First-principles data

Q: What does rev-vdW-DF2 give for the reaction Al(CH3CH(CH2)CH3)3(g) + Ir(CH2CHCH2)3(g) → IrAl(s) + 7 CH3CCH(g) + 7 H2(g) (remark: this method missed its lab check, putting depositions too far uphill)?
A: The ZPE-uncorrected reaction energy (electronic energies only) is 13.42 eV, the reaction free energy at 200 °C with each gas at 1 bar is 2.95 eV, the reaction free energy at 300 °C with each gas at 1 bar is 1.17 eV and the reaction free energy at 400 °C with each gas at 1 bar is -0.62 eV.

Q: What does rev-vdW-DF2 give for the reaction Ir(MeCp)(cod)(g) + 75/2 O3(g) → Ir(s) + 14 CO2(g) + 75/2 O2(g) + 19/2 H2O(g) (cod: 1,5-cyclooctadiene) (remark: this method missed its lab check, putting depositions too far uphill)?
A: The ZPE-uncorrected reaction energy (electronic energies only) is -127.19 eV, the reaction free energy at 200 °C with each gas at 1 bar is -142.39 eV, the reaction free energy at 300 °C with each gas at 1 bar is -145.69 eV and the reaction free energy at 400 °C with each gas at 1 bar is -148.91 eV.

Q: What does rev-vdW-DF2 give for the reaction 4/3 AlH3(N(CH3)3)(g) + RuCl4(g) → Ru(s) + 4/3 AlCl3(g) + 4/3 N(CH3)3(g) + 2 H2(g) (remark: this method missed its lab check, putting depositions too far uphill)?
A: The ZPE-uncorrected reaction energy (electronic energies only) is -5.90 eV, the reaction free energy at 200 °C with each gas at 1 bar is -7.28 eV, the reaction free energy at 300 °C with each gas at 1 bar is -7.55 eV and the reaction free energy at 400 °C with each gas at 1 bar is -7.82 eV.

Q: What does RPBE//rev-vdW-DF2 give for the reaction 3 MoO2Cl2(g) + 4 H2(g) → Mo(s) + 2 MoOCl3(g) + 4 H2O(g) (remark: this method missed its lab check, putting depositions too far uphill)?
A: The ZPE-uncorrected reaction energy (electronic energies only) is 0.94 eV, the reaction free energy at 200 °C with each gas at 1 bar is 1.73 eV, the reaction free energy at 300 °C with each gas at 1 bar is 1.75 eV and the reaction free energy at 400 °C with each gas at 1 bar is 1.77 eV.